First-principles data

With r2SCAN, we obtain for Al2Cu9Sr3 (space group C2/m, #12) a lattice constant a of 10.88 Å, a lattice constant b of 12.51 Å and a lattice constant c of 4.156 Å.
Calculations on a Na-on-Ni substitution (Na_Ni) in In3Ni2 (space group P-3m1, #164) (1-in-12 replacement) with r2SCAN yield a density of states within about 0.4 eV of the Fermi level of 0.336 states/eV per atom.
With r2SCAN, we obtain for SnCaN2 (space group R-3m, #166) a lattice constant a of 3.314 Å, a lattice constant c of 16.57 Å, a density of 5.902 g/cm³, a mean distance to the nearest neighbour of 2.312 Å and a shortest distance between two atoms of 2.259 Å.
Calculations on a (100)-cut slab of BiCdBaF (approximately 9 Å thick, indexed in the ordered unit cell, with P on the outermost Bi sites) with AM05 yield a calculated band gap of 0.69 eV.
With HSE06, we obtain for Hf6ZrTiN2 (space group Fm-3m) a density of states within about 0.4 eV of the Fermi level of 0.729 states/eV per atom, a shear modulus (Hill average) of 87.17 GPa, a Young's modulus (Hill average) of 219.2 GPa, a highest zone-centre vibration of the computed cell of 533.6 cm⁻¹, an energy of mixing from Hf3ZrN and Hf3TiN in the Pm-3m structure of 10.49 meV/atom and a Poisson's ratio (Hill average) of 0.257.
With r2SCAN, we obtain for a neutral Al-on-Sb antisite defect (Al_Sb) (next to 2 Al and 2 In) in ordered In0.75Al0.25Sb (space group C2, #5) (48-atom supercell, elemental reference states) (remark: doubtful) a defect formation energy of 2.13 eV.
Calculations on the neutral C interstitial (C_i) in AlNi2Mg (space group Fm-3m, #225) (supercell of 32 atoms) with HSE06 yield a density of states within about 0.4 eV of the Fermi level of 0.318 states/eV per atom.
With LDA, we obtain for a Co-on-Ir substitution (Co_Ir) in Ir3Ca5O12 (space group P-62m, #189) (1-in-6 replacement) (remark: doubtful: it includes the strain energy of another functional's geometry) a substitution energy of 0.91 eV.
Calculations on In2BaTe4 (space group P4/nbm, #125) with PBEsol yield a calculated widest gap near the Fermi level of 0.670 eV and a calculated gap between filled and empty levels of 0.670 eV.
With PET-OMat-S (machine-learned potential), we obtain for Hf6Fe2CoN6 (space group Fmmm) a volume of 11.7 Å³ per atom.
With LDA, we obtain for a two-dimensional crystal of ordered Sn0.5Ge0.5Se2 (space group C2/c, #15) (number of layers: 2) an ionization potential of 6.00 eV.
With LDA, we obtain for Al substituting for Pb in orthorhombic CsPbCl3 (space group Pnma) (12.5% Al) a calculated widest gap near the Fermi level of 1.278 eV and a calculated gap between filled and empty levels of 0.000 eV.